First-principles data

| Crystal | Space group | System | Method | Remark | Result |
|---|---|---|---|---|---|
| tetragonal Ag₂Pt₅V | I4/mmm, no. 139 | - | PET-OMat-S (machine-learned potential) | - | volume 15.8 Å³ per atom |
| orthorhombic MoTiHf₄ | Amm2, no. 38 | - | WC | doubtful: it includes the strain energy of another functional's geometry | formation energy 0.03 eV per atom |
| cubic Zn₂Pu | Fd-3m, no. 227 | - | r²SCAN | - | density of states within about 0.2 eV of the Fermi level 1.464 states/eV per atom; spin polarisation near the Fermi level 56.92 %; largest spin moment on one atom 5.176 μB |
| orthorhombic Nb₆PbS₁₆ | Amm2, no. 38 | - | optB86b-vdW | - | density of states within about 0.4 eV of the Fermi level 0.361 states/eV per atom |
| trigonal Hg₂Pb₄Se₅Te | P-3m1, no. 164 | - | HSE06 | - | formation energy -0.43 eV per atom |
| tetragonal ZnCu₂Sc | P4/mmm, no. 123 | P4/mmm ordering, 67% unlike pairs | r²SCAN | - | volume 15.1 Å³ per atom |
| tetragonal ZnPbSe₂ | P4/mmm, no. 123 | at the lattice parameters of PbCdSe₂ | HSE06 | - | theoretical band gap 0.00 eV |
| AgAlGeS4 | I-4 | - | r²SCAN | - | onset of strong absorption (10 per μm) 3.170 eV; reflectance at 589 nm 19.22 %; refractive index at 589 nm 2.562; extinction coefficient at 589 nm 0.000; refractive index at 193 nm 2.311; extinction coefficient at 193 nm 1.458 |
| orthorhombic AlPbZnZr | Pmmm, no. 47 | - | PET-OMat-S (machine-learned potential) | - | volume 20.0 Å³ per atom |
| orthorhombic Al₄CuIrBa₂ | Amm2, no. 38 | (100) biaxial strain, ε_∥ = +2.4%, ε_⊥ = 0 | PBEsol | - | density of states within about 0.2 eV of the Fermi level 0.582 states/eV per atom; energy relative to the unstrained cell 9.783 meV/atom; mean in-plane stress, positive in tension 2.791 GPa |
| monoclinic Sc₈Te₃Se₉ | C2, no. 5 | +3% (010) biaxial strain | PBEsol | - | volume 25.5 Å³ per atom |
| MnFe3Co2Pt4 | Pmm2 | on the lattice of MnFe3Co2Ni4 | HSE06 | - | theoretical band gap 0.00 eV |
| Sn5CdTe6 | C2/m | +1% uniaxial strain along [010] | PBEsol | - | energy relative to the unstrained cell 0.393 meV/atom; uniaxial stress, positive in tension 0.467 GPa |
| Mg2Pt10As3P | C2 | - | r²SCAN | - | density of states within about 0.4 eV of the Fermi level 0.442 states/eV per atom |
| monoclinic Fe₂TeSeS₂ | Pm, no. 6 | - | r²SCAN | - | lattice constant a 4.831 Å; lattice constant b 3.564 Å; lattice constant c 5.737 Å; density 6.450 g/cm³; mean distance to the nearest neighbour 2.312 Å; β of the conventional cell 94.78 ° |
| triclinic C₂₆H₂₆Br₂N₂Te₃ | P-1, no. 2 | - | rVV10 | - | density 2.281 g/cm³; mean distance to the nearest neighbour 1.230 Å; lattice constant a 9.128 Å; lattice constant b 12.81 Å; lattice constant c 13.02 Å; mean distance from the Te site to its 2 nearest neighbours 2.076 Å |